HSE06 on r2SCAN+rVV10 geometries predicts that wurtzite AlN doped with 8.33% In on the cation sites (film orientation (0001), -3% biaxial strain, single quasi-random Al44In4N48 supercell, lowest unconstrained path located for switching 48 formula units) has a calculated Eg (at the transition state) of 4.74 eV.
RPBE//rev-vdW-DF2 gives Ir(111): AlH2(acac)* -> AlH2* + acac* (acac: acetylacetonate) (remark: the path may rise further; the barrier may be far too high, as the path may not begin at the reactant's lowest pose; only an estimate, as no saddle converged) an energy of the activated complex relative to the reactant in the gas phase of 1.60 eV.
LAK on r2SCAN geometries predicts that an In atom (bonded to 6 O; 3.54 Å from the defect) at an O vacancy (charge 0; the missing O was bonded to 2 In, 1 Ga and 1 Zn; nearest metals In at 1.8 Å, Zn at 1.9 Å, Ga at 2.2 Å, In at 2.7 Å and Zn at 3.2 Å) in non-crystalline InGaZnO4 (remark: such values missed their lab check, which had only other elements; a learned potential made the glass) has a QCC C_Q for In-115 of -229 MHz.
DD-r2SCAN gives Co on Si's site in 4H-SiC (P63mc) (on the hexagonal site of Si, net spin 1 μB at charge 0 and 2 μB at charge -1, in a metastable form at charge -1) (remark: from an extrapolated curve; such barriers missed their lab check, and real ones can be far lower) a classical electron capture barrier at charge 0 from the configuration coordinate diagram of 1.96 eV and a hole capture barrier Eb (classical, CCD, initial charge state q = -1) of 1.06 eV.
r2SCAN+rVV10 predicts that the reaction [C5H7O2]* + Mo(PhEt)2 → [C5H7O2]Mo(PhEt)* + PhEt (Mo(PhEt)2 = bis(ethylbenzene)molybdenum) at a full inhibitor layer of acetylacetone (enol) (bound by Hacac + NH2* → C5H7O2* + NH3; 3.4 per nm²) on a-Si3N4 with 4.3 NH2/nm² and 4.3 NH/nm² (1.16 nm² supercell) (remark: not checked against measurements; from a constrained structure, not a true saddle; its edge-sharing tetrahedra may be unusually reactive; one patch of a glass that a learned potential made; the products lie above the transition state; the slab has a lower form) has a ΔE‡ relative to the separated reactants of 0.99 eV.
transition-state theory on ωB97M-V//PBE0-D3(BJ) gives the gas-phase reaction Mg(OiPr)2 → MgH(OiPr) + Me2CO (remark: not checked against measurements; the saddle lies below the separated products) a log10 of the HPL rate constant k∞ in s⁻¹ at 200 °C of 0.5, a log10 of the HPL rate constant k∞ in s⁻¹ at 300 °C of 2.9 and a log10 of the HPL rate constant k∞ in s⁻¹ at 400 °C of 4.5.
collision-limit rate theory on PW6B95-D3(BJ)//ωB97X-D3(BJ) gives the vapor-phase conversion of RhCl(PF3)2 to Rh(N(CH3)2)(PF3)2 by ligand exchange with SiH3N(CH3)2 (byproduct SiH3Cl) (remark: not checked against measurements; no saddle was found, and the real rate may be far lower) a log10 of an upper limit on the rate constant (cm³ molecule⁻¹ s⁻¹) at 100 °C in the high-pressure limit of -14.0, a log10 of an upper limit on the rate constant (cm³ molecule⁻¹ s⁻¹) at 200 °C in the high-pressure limit of -13.3, a log10 of an upper limit on the rate constant (cm³ molecule⁻¹ s⁻¹) at 300 °C in the high-pressure limit of -12.8 and a log10 of an upper limit on the rate constant (cm³ molecule⁻¹ s⁻¹) at 400 °C in the high-pressure limit of -12.4.
optB88-vdW//rev-vdW-DF2 gives Al(CH3CH(CH2)CH3)(acac) adsorbed on Al-terminated θ-CuAl2(001) (acac: acetylacetonate) (remark: the same calculation in rev-vdW-DF2 missed its lab check) an E_form using solid Al and CH4, H2O and H2 gases as references of 3.66 eV.
RPBE-D3//r2SCAN+rVV10 gives GaEt3 adsorbed on bare α-quartz SiO2(0001), closed by siloxane bridges (coverage 0.70 per nm², intact) (remark: not checked against measurements) a ΔE_ads (negative means binding) of -0.64 eV.
rev-vdW-DF2 predicts that the P_Rh defect 2.3 Å beneath the Al/Rh-terminated (110) surface of RhAl (P moves off-site on relaxation) (remark: metastable, as a structure with a displaced host atom lies lower) has a perpendicular height of phosphorus measured from the outermost atoms of the clean surface of -1.52 Å, a displacement Δr of P from its nominal lattice site of 0.86 Å, a closest phosphorus–rhodium contact distance of 2.42 Å, a closest phosphorus–aluminum contact distance of 2.52 Å, a Bader effective charge of P of -0.90 e and a largest atomic displacement in the host lattice of 0.67 Å.
HSE06 predicts that As on Ga's site with added H near the interface of Al2O3 on As-terminated In0.5Ga0.5As(001) (8.3 Å deep in In0.5Ga0.5As, interface 1, top As-terminated In0.5Ga0.5As(001)/Al2O3 interface) (remark: one site in one model; not checked against measurements) has an Eb(H) at constant q = 0 (vs. free H atom, Eb > 0 means bound) of 1.76 eV.
r2SCAN + Boltzmann transport with a constant mean free path gives α-tantalum hemicarbide (P-3m1) (r2SCAN-relaxed structure) (remark: this method missed its lab check) a 295 K ordinary Hall coeff. (low field, B along a, − for electrons, + for holes) of -14.4 ×10⁻¹⁰ m³/C, a RH (ordinary, B → 0, B ∥ c, T = 295 K, negative if electron-like) of -11.8 ×10⁻¹⁰ m³/C and an orientation-averaged normal Hall coefficient at 295 K (low field, negative for n-type conduction) of -13.5 ×10⁻¹⁰ m³/C.
scalar-relativistic r2SCAN gives the Li + Si system (two neutral atoms in free space) (energetically most favorable electronic state identified) an excitation energy from the lowest to the next electron configuration found at 1.3 Å of 0.44 eV, an excitation energy from the lowest to the next electron configuration found at 1.4 Å of 0.05 eV, an excitation energy from the lowest to the next electron configuration found at 1.5 Å of 0.52 eV and an excitation energy from the lowest to the next electron configuration found at 1.6 Å of 0.93 eV.
PBEsol (partly with r2SCAN force constants) + T-matrix and Boltzmann transport predicts that substitutional Fe on the Hf site (Fe_Hf) in baddeleyite-type hafnia (charge -1, 5 unpaired electrons, no free-carrier scattering, 1e20 defects/cm³, axes a < b < c) (remark: the same calculation in r2SCAN missed its lab check on dopants that give free carriers; the defect's scattering is probably a little low; leaves out scattering by the defect's spin or reorientation; the host's anharmonic force constants fit less well than usual) has a lattice thermal conductivity along the a axis at room temperature of 11.6 W/(m K), a phonon thermal conductivity in the b direction at room temperature of 13.2 W/(m K) and a κph (⊥ ab, T = 300 K) of 10.1 W/(m K).
HSE06 (partly with r2SCAN force constants) + T-matrix and Boltzmann transport gives substitutional Pt (Pt_C) in diamond (carbon) (1 × 10^20 defects per cm^3, each with charge -1 and 3 unpaired electrons, no phonon scattering by free carriers) (remark: the same calculation in r2SCAN missed its lab check on dopants that give free carriers; leaves out scattering by the defect's spin or reorientation; from a small supercell, whose images affect the defect strongly) a lattice thermal conductivity κL at 200 K of 515 W/(m K), a lattice thermal conductivity κL at 400 K of 468 W/(m K) and a lattice thermal conductivity κL at 600 K of 430 W/(m K).
PBEsol gives substitutional F on the O site (F_O) in sapphire (aluminum oxide) (q = -1, F displaced from the lattice site on relaxation, similar to a vacancy–interstitial complex) a d(F–Al) for the 4th closest Al atom among the neighbours of F and of its initial site of 2.91 Å and a longitudinal spring constant between fluorine and its 4th nearest aluminum atom among the neighbors of its relaxed and initial positions of 0.8 eV/Å².
RPBE//rev-vdW-DF2 predicts that the surface reaction CoH(PF3)4_ads → Co(PF3)4_ads + H_ads on CoSi(100), Co/Si termination (remark: this method puts whole depositions too far uphill) has an energy change of the surface reaction, each species adsorbed on its own of 0.02 eV.
PBEsol on HSE06 geometries gives an oxygen–titanium divacancy (V_O–V_Ti) in antiferrodistortive STO (charge -1, spin 1/2, on the O site with 4 Sr and 2 Ti at a mean 2.49 Å, about C1 symmetry, nucleus: Sr with 11 O at 2.51 to 2.84 Å, 2.51 Å from the atom with the most spin) (remark: this charge is never the stable one; some of the distortion may be the host's own; the isotropic part lacks core polarization) an a_iso(⁸⁷Sr) of 2.23 MHz and a ⁸⁷Sr anisotropic hyperfine coupling b (A∥ = a + 2b) of -0.19 MHz.
ωB97X-D3(BJ) predicts that gaseous SeOBr2⁻ (doublet, anion of: dibromooxoselenium) has a ZPE of 0.104 eV.
r²SCAN gives Co_Al at the Σ5 (210)[001] STGB in L1₂ Al3Sc (most open Al substitutional site, solute coverage 1/1.12 nm⁻²) (remark: not checked against measurements) a solute binding energy relative to a substitutional site in bulk Al3Sc, negative if bound of -0.93 eV.
HSE06 on r2SCAN geometries predicts that 4H-SiC (P63mc) doped with 7.6×10²⁰ cm⁻³ B (1.56% of the Si sublattice) (ordered array of neutral impurities on hexagonal (h) sites, 4 nearest-neighbor C, pure host's r2SCAN lattice, local symmetry 3m, spin-orbit coupling neglected) (remark: not checked against measurements; another form is close in energy, and other methods may prefer it) has a Fermi energy measured down from the top of the valence band in the dopant-free host with as many holes and a uniform neutralizing background of 0.149 eV.
r²SCAN gives hydrogen interstitial (H_i) in amorphous Ga-Zn oxide with Ga:Zn = 2:1 (site-averaged) (remark: a learned potential made the glass; not checked against measurements) a lowest one-hop O–O proton transfer barrier, q = +1 of 0.71 eV and a lowest Eb, metal-bound H → OH, single hop, charge -1 of 1.53 eV.
LDA gives rutile TiO2 with 6 Ti replaced by Hf in a supercell of 8 formula units (one stress-free SQS cell, Cm symmetry, axes of ideal rutile with a ≤ b, monodomain, T = 0 K, fixed strain) (remark: the same calculation in r2SCAN+rVV10 missed its lab check; the cell is polar, so this may be a frozen ferroelectric's response; undoped rutile TiO2 comes out much too soft) a minimum principal static relative permittivity of 37.5, an intermediate principal component of the diagonalized static dielectric tensor of 39.7 and a largest principal zero-frequency dielectric constant of 41.2.
LAK + Landauer transport gives the CsCl-type NiAl(110) / C11b WSi2(110) junction (layers listed bottom to top, 8:5 commensurate supercell, up to 1.6% strain, close-packed directions misaligned by 24° between successive crystals) (remark: the same calculation in r2SCAN missed its lab check on sharp joins of pure metals; an idealized interface; sensitive to the cell, as the crystal has few channels) a Sharvin-corrected specific resistance of 9.44 fΩ m², a mean probability of reflection for electrons arriving from the underlying NiAl of 93.0 %, a mean reflection probability, electrons incident from upper WSi2 of 44.2 % and an area-normalized Landauer conductance of 0.07269 ×10¹⁵ S/m².
HSE06 on r2SCAN geometries predicts that an In atom (bonded to 5 O; 2.97 Å from the defect) at an O vacancy (charge 0; the missing O was bonded to 1 In and 2 Ga; nearest metals Ga at 1.5 Å, In at 1.7 Å, Ga at 2.9 Å, In at 3.0 Å and Zn at 3.2 Å) in non-crystalline In–Ga–Zn oxide with [In]:[Ga]:[Zn] = 4:2:3 (remark: such values missed their lab check, which had only other elements; a learned potential made the glass) has a QCC C_Q for In-115 of -113 MHz.
transition-state theory on rev-vdW-DF2//r2SCAN+rVV10 gives the reaction RuO4 → RuO3* + O* at a full inhibitor layer of methanethiol (bound by MeSH → CH3S* + ½ H2; 6.1 per nm²) on bare Cu(111) (1.48 nm² cell, gas at 10 Pa) (remark: not checked against measurements; with estimated vibrations) a log10 of the back-reaction rate constant in s⁻¹ at 250 °C of 5.8 and a log10 of the reactive sticking coefficient at 250 °C of -5.4.
PBE0-D3(BJ)//ωB97X-D3(BJ) predicts that the gas-phase oxidative addition Ru(chd)(CO)2 + HI → RuH(chd)I(CO)2 (chd: 1,3-cyclohexadiene) (remark: the same calculation in ωB97M-V missed its lab check on transition metals' reaction enthalpies; a species has a lower, rearranged form; the path may end in a higher isomer of the product) has a H(products) − H(reactants) at 298 K of -142.4 kJ/mol.
r2SCAN ΔSCF on r2SCAN+rVV10 geometries gives an O atom (in O3Ru; bonded to Ru) of the adsorbed product of the step RuO4 → RuO3* + O* on adsorbate-free Pt (111) facet (adsorbed at a surface density of 0.94 × 10¹⁴ per cm²) (remark: its lab check passed, but had no case like this; the program warned about the relaxation's electronic state; the product may have lower forms) an O 1s binding energy (referenced to the Fermi level, calibrated to one measured line) of 529.28 eV.
DLPNO-CCSD(T)/CBS//B3LYP-D4 plus ωB97M-V/SMD solvation gives the reaction of Si(NH2)F2-NH2 (SiN cluster model) with liquid water to break the Si-N bond (associative reaction in pure water with 3 more waters included explicitly) (remark: this method missed its lab check; the change with temperature is unreliable; ωB97M-V's Si-N barriers are far below those from measured etch rates) a log10(k_Eyring/s⁻¹) per bond at 80 °C in pure water of 4.0 and a log10(k_Eyring/s⁻¹) per bond at 160 °C in pure water of 4.0.
HSE06 predicts that substitutional Al on the Sn site (Al_Sn) in cassiterite (stannic oxide) (remark: a charge may not be stable; the carriers may be the host's own; the host's gap may be too narrow; not checked against measurements) has a (2+/1+) charge transition level above the VBM of 0.27 eV, a (2+/1+) charge transition level below the CBM of 2.59 eV, a (1+/0) charge transition level above the VBM of 0.58 eV and a (1+/0) charge transition level below the CBM of 2.28 eV.
RPBE//rev-vdW-DF2 gives an adlayer of atomic Cl on Si-terminated IrSi(011) (axes b < a < c) (surface cell area 1.57 nm²) (remark: not checked against measurements) a ΔEf per adsorbate at 10.2 nm^-2 vs. Cl2(g), mean of -1.28 eV.
HSE06 on r2SCAN geometries predicts that a Zn atom (bonded to 4 O; 3.26 Å from the defect) at an O vacancy holding two H (charge 0; as two H on metals; the missing O was bonded to 2 In and 1 Ga; nearest metals In at 1.8 Å, Ga at 1.8 Å, In at 2.3 Å, Ga at 3.1 Å and Ga at 3.2 Å) in non-crystalline In–Ga–Zn oxide with [In]:[Ga]:[Zn] = 1:3:2 (remark: such values missed their lab check; a learned potential made the glass) has a C_Q(⁶⁷Zn) of 24.1 MHz.